DFT results

Lu2Sc3Ga2N7 (I4mm)
functional: DFT-PBEsol
formation energy per atom: -1.4 eV atom⁻¹

triclinic CrPt₄ (P1̄)
functional: DFT-r2SCAN
remark: doubtful: it includes the strain energy of another functional's geometry
formation energy per atom: -0.2 eV atom⁻¹

tetragonal Rh₃Cd₂In (P4/mmm)
functional: DFT (LDA)
formation energy per atom: -0.2 eV atom⁻¹

tetragonal B₂PSb (I4̄2d)
functional: DFT-PBEsol
formation energy per atom: 0.0 eV atom⁻¹

orthorhombic V₂Ga (Cmcm)
functional: PET-MAD-S 1.6 (machine-learned potential)
remark: doubtful: the cells may differ in a second way, such as a distortion that only some of them made, so their differences needn't come from the stated change
formation energy per atom: -0.3 eV atom⁻¹

Al5Ag (Pmma)
functional: DFT-HSE06
remark: doubtful: it includes the strain energy of another functional's geometry
formation energy per atom: 0.0 eV atom⁻¹

monoclinic Mn₂GeBr₆ (C2/m)
functional: DFT-r2SCAN
remark: doubtful: it includes the strain energy of another functional's geometry
formation energy per atom: -1.1 eV atom⁻¹

C50H56F4N4O2 (P-1)
functional: r²SCAN+D3(BJ)
remark: doubtful: it includes the strain energy of another functional's geometry
formation energy per atom: -0.2 eV atom⁻¹

Zn3SbI3 (Pm)
functional: SG4
formation energy per atom: -0.4 eV atom⁻¹

Ca4NiAg3 (Pmm2)
functional: PET-OMat-S (machine-learned potential)
formation energy per atom: -0.3 eV atom⁻¹

orthorhombic Ni₅PtCu₁₀ (Cmmm)
functional: DFT-r2SCAN
formation energy per atom: 0.0 eV atom⁻¹

monoclinic ZrMoSe₄ (Cm)
functional: PET-OMat-S (machine-learned potential)
remark: doubtful: it includes the strain energy of another functional's geometry
formation energy per atom: -0.8 eV atom⁻¹